DFT-r2SCAN predicts that Pr4NdN5 (space group I4) has an average volume per atom of 17.6 Å³ per atom.
DFT-HSE06 gives RuIrO4 (space group Cmmm) a calculated electronic band gap of 0.00 eV.
DFT-r2SCAN gives Sc6MnP2 (space group P-62m) an avg. Im ε_inter for λ from 800 to 2500 nm of 30.
r²SCAN+U+rVV10 predicts that KNiRhBr6 (space group P312) has a Ni local moment of 1.64 μ_B and a Br local moment of 0.04 μ_B.
DFT-r2SCAN predicts that Sc2RuCu (space group P4/mmm) has a C11 of 210 GPa, a C12 of 74.4 GPa, a C13 of 80.5 GPa, a C33 of 156 GPa, a C44 of 52.1 GPa and a C66 of 41.8 GPa.
r²SCAN+rVV10 gives ScPSe2S2 (space group P-1) a C44 of 7.0 GPa, a C55 of 10.2 GPa, a C66 of 24.0 GPa, a C14 of 1.1 GPa, a C15 of -6.3 GPa and a C16 of -14.2 GPa.
r²SCAN+rVV10 predicts that C26H16CuN4O4 (space group P-1) has an occupation n_2p per N atom of 3.6, a VBM-referenced center of mass of the occupied N 2p partial DOS of -4.34 eV, an occupation n_1s per H atom of 0.7, a VBM-referenced center of mass of the occupied H 1s partial DOS of -6.25 eV, an occupation n_3d per Cu atom of 9.3 and a VBM-referenced center of mass of the occupied Cu 3d partial DOS of -2.24 eV.
r²SCAN+rVV10 gives InZr4Te8 (space group R-3m) an average In Bader charge of 0.71 e, an average Zr Bader charge of 1.72 e and an average Te Bader charge of -0.95 e.
DFT-r2SCAN predicts that Th3P4-type Gd3S4 has an abs(CQ) for S of 2.67 MHz and a frequency of the uppermost S NQR line of 1.34 MHz.
DFT-r2SCAN predicts that Sc2CoNiGa10 (space group P4/mmm) has a wavelength of the reflectance dip of 740 nm and a dip reflectance of 55 %.
DFT-r2SCAN predicts that CaSn2I6 (space group R-3m) has an Eg (r2SCAN, no SOC) of 2.21 eV.
r²SCAN+rVV10 predicts that SrAuNpTe3 (space group Cmcm) has an avg. Bader vol. (Sr) of 20.6 Å³, an avg. Bader vol. (Au) of 26.0 Å³, an avg. Bader vol. (Np) of 22.8 Å³ and an avg. Bader vol. (Te) of 39.0 Å³.
DFT-r2SCAN gives ScPd5S (space group P4/mmm) an ε2 at 0.5 eV excluding the intraband (Drude) term of 31, an ε2 at 0.75 eV excluding the intraband (Drude) term of 17, an ε2 at 1 eV excluding the intraband (Drude) term of 16, an ε2 at 1.25 eV excluding the intraband (Drude) term of 31, an ε2 at 1.5 eV excluding the intraband (Drude) term of 43 and an ε2 at 2 eV excluding the intraband (Drude) term of 25.
DFT-r2SCAN gives LaHfCuAs3 (space group P21/m) a volume-normalised absorption cross-section of a small spherical particle in water over 400–700 nm of 14 μm²/μm³ and a volume-normalised absorption cross-section of a small spherical particle in water over 700–1350 nm of 6.0 μm²/μm³.
DFT-r2SCAN predicts that Y2PtGa8 (space group P4/mmm) has an ε2 at 3 eV excluding the intraband (Drude) term of 15 and an ε2 at 5 eV excluding the intraband (Drude) term of 7.5.
DFT-r2SCAN predicts that HfGaGe (space group Cmcm) has an unscreened free-electron (Drude) plasma energy of 5.20 eV, a smallest eigenvalue of the unscreened plasma frequency tensor of 4.18 eV, a ħω of the lowest plasmon of 17.46 eV, a solar absorptance of an opaque sample of 43 %, a visible light transmission (VLT) through a 10 nm film of 19 % and a width of the hyperbolic region of 0.00 eV.
DFT-r2SCAN predicts that Ti2MoSi2 (space group P4/mbm) has an occupation n_3d per Ti atom of 3.0, a barycentre of the filled part of the Ti 3d band referenced to the Fermi energy of -2.21 eV, an occupation n_4d per Mo atom of 5.4, a barycentre of the filled part of the Mo 4d band referenced to the Fermi energy of -2.26 eV, an occupation n_3p per Si atom of 3.0 and a barycentre of the filled part of the Si 3p band referenced to the Fermi energy of -3.78 eV.
r²SCAN+rVV10 gives PtS2Cl6 (space group P-1) an electron effective mass m* of 0.86 m₀.
DFT-r2SCAN gives Mn2Rh5SnB2 (space group P4/mbm) an occupation n_3d per Mn atom of 5.4, a barycentre of the filled part of the Mn 3d band referenced to the Fermi energy of -3.26 eV, an occupation n_4d per Rh atom of 8.4, a barycentre of the filled part of the Rh 4d band referenced to the Fermi energy of -3.16 eV, an occupation n_5s per Sn atom of 1.2 and a barycentre of the filled part of the Sn 5s band referenced to the Fermi energy of -8.98 eV.
DFT-r2SCAN predicts that HfRh2 (space group Pnma) has an avg. Im ε_inter for λ from 800 to 2500 nm of 46.
DFT-r2SCAN predicts that Tl3(SO4)F (space group P-43m) has a frequency of the uppermost O NQR line of 2.48 MHz and a main component Vzz of the EFG tensor at F of 0.00 ×10²¹ V/m².
DFT-r2SCAN predicts that YMnIrGe2 (space group I-4m2) has a bulk modulus K of 131 GPa.
r²SCAN+rVV10 predicts that Sr2CuAu3Sb4 (space group P-4m2) has an unscreened free-electron (Drude) plasma energy of 4.33 eV, a smallest eigenvalue of the unscreened plasma frequency tensor of 2.23 eV, a ħω of the lowest plasmon of 12.28 eV, a solar absorptance of an opaque sample of 48 %, a visible light transmission (VLT) through a 10 nm film of 24 % and a width of the hyperbolic region of 0.36 eV.
DFT-r2SCAN predicts that Ta5NbRu4 (space group C2/m) has a C11 of 323 GPa, a C12 of 201 GPa, a C13 of 194 GPa, a C22 of 371 GPa, a C23 of 198 GPa and a C33 of 385 GPa.